compound & space group & functional & density [g/cm³] & energy above competing phases [meV/atom] & experimental value \\
\hline
α-ZrNI & #59 & r²SCAN+D4 & 5.22 & -131 & density = 5.31 g/cm³ (FeOCl type, X-ray density, X-ray powder diffraction) \\